WC predicts that Rb3NaBr4 (Pm-3m) (remark: doubtful: it includes the strain energy of another functional's geometry) has an energy of mixing from NaBr and RbBr in the Fm-3m structure of 45.32 meV/atom.